{"compound": "ZrSn3O8", "space_group": "I-42m", "method": "rigid-ion Morse (force field)", "remark": "doubtful: the cell and its end members may not have kept one structure", "enthalpy of mixing ΔH_mix from the P42/nmc end members ZrO₂ and SnO₂ [meV per atom]": 21.01}